compound, symmetry, case, theory, remark, surface formation energy [J m-2]
alpha-V₂O₅(100) slab, -, film thickness 7.1 Å, PET-OMat-S (machine-learned potential), -, 0.44
tetragonal Bi₂Zn₂Ba(100) slab, I4/mmm, film thickness 10.0 Å, HSE06 hybrid DFT, doubtful: it includes the strain energy of another functional's geometry, 0.34
orthorhombic ZnGeN₂(010) slab, -, film thickness 9.6 Å, DFT (PBEsol), -, 1.82
monoclinic In₅N₂As₂Sb(010) slab, Cm, film thickness 6.0 Å, r2SCAN meta-GGA, -, 0.57
tetragonal Pd₂NbZr₃(101) slab, P4/mmm, film thickness 12.7 Å, DFT-LDA, doubtful: it includes the strain energy of another functional's geometry, 2.40
tetragonal In₄ZnPd(101) slab, P4/mmm, film thickness 7.4 Å, HSE06 hybrid DFT, doubtful: it includes the strain energy of another functional's geometry, 0.66
orthorhombic IrLaCa₂(100) slab, Pnma, film thickness 7.5 Å, DFT (PBEsol), -, 0.72
tetragonal Al₅Ir₄Nb(101) slab, P4/mmm, film thickness 8.7 Å, rev-vdW-DF2, doubtful: it includes the strain energy of another functional's geometry, 2.77
monoclinic BiCuSrSe₃(010) slab, P2₁/m, film thickness 6.1 Å, DFT (PBEsol), -, 0.61
Na3LiWO5, P-1, "(001) surface, 14.1 Å film", r2SCAN meta-GGA, -, 0.59
monoclinic Nb₂Ta₂HfC₅(010) slab, C2/m, film thickness 9.0 Å, HSE06 hybrid DFT, doubtful: it includes the strain energy of another functional's geometry, 1.65
monoclinic InAg₈Au₂(001) slab, C2/m, film thickness 18.7 Å, HISS, doubtful: it includes the strain energy of another functional's geometry, 1.07
Heusler InPd₂Sc(110) slab, Fm3̄m, film thickness 4.6 Å, HSE06 hybrid DFT, doubtful: it includes the strain energy of another functional's geometry, 1.18
tetragonal AlWTaTi(110) slab, P4mm, film thickness 6.9 Å, HSE06 hybrid DFT, doubtful: it includes the strain energy of another functional's geometry, 2.60
rhombohedral Ni₆Ti₇(101̄1) slab, R3̄m, film thickness 8.2 Å, HISS, doubtful: it includes the strain energy of another functional's geometry, 2.37
Sn2MnTe4, C2/m, "(110) surface, 11.7 Å film", HSEsol, doubtful: it includes the strain energy of another functional's geometry, 0.36